Within MACE-MPA-0 (machine-learned potential), W6C5 [C2/m] (remark: without LO-TO splitting) is found to have a highest zone-center phonon frequency of 641 cm⁻¹. Within EAM (force field), TiW4 [C2/m] (remark: without LO-TO splitting) is found to have a highest zone-center phonon frequency of 296 cm⁻¹. FeCo2Pt3 [C2/m] was studied in PET-OMat-S (machine-learned potential) (remark: without LO-TO splitting), where its highest zone-center phonon frequency equals 228 cm⁻¹. Within PET-OMAD-S+D3(BJ) (machine-learned potential), MoS2Se2W [Pm] (remark: without LO-TO splitting) is found to have a highest zone-center phonon frequency of 432 cm⁻¹.